DFT results

CaAgScS3 (space group P21/m), Ag on Ca's site, in the growth that favours it most by r2SCAN with HSE06 band edges → formation energy with Fermi level at valence band top (charge 0) 0.71 eV, formation energy with Fermi level at valence band top (charge -1) 0.73 eV
monoclinic O₆Si₂W (1 0 0) (space group C2/c), terminated by 2 O, with Si beneath, from the bulk band edges by r2SCAN+U → ionization potential 5.51 eV
cubic C₁₂La₂₁Mn₈Sn₇ (1 0 0) (space group Fm3̄m), La₅Sn₅-terminated, with 2 C beneath by r²SCAN → work function 3.23 eV
tetragonal AgCd₂GaS₄ (space group I4̄2m), Ni incorporated on the Ga sublattice (Ni(Ga)) by r2SCAN with HSE06 band edges (remark: further charges may be stable) → emission width at 300 K (hole capture at charge -1) 0.28 eV
monoclinic Ba₅O₆Sr (space group C2/m), O vacancy (V(O)), lattice site 8j, frac. coords. 0.24 0.34 0.74, grown under conditions where the defect forms most readily by r2SCAN with HSE06 band edges (remark: further charges may be stable) → formation energy with Fermi level at valence band top (charge +2) -5.11 eV, formation energy with Fermi level at valence band top (charge +1) -2.62 eV
monoclinic Cu₂GeS₃TeZn (2 0 1̄) (space group Cm), Cu₂TeS-terminated, with Zn beneath by r²SCAN → work function 5.24 eV
orthorhombic barium monoaluminate (1 0 1) (space group P2₁2₁2₁), Ba₄O₄-terminated, with O beneath, from the bulk band edges by HSE06 → electron affinity 0.07 eV
orthorhombic MgN₄Ta₂ (1 3 0) (space group Cmcm), N-terminated, with Mg beneath, from the bulk band edges by HSE06 → ionization potential 5.25 eV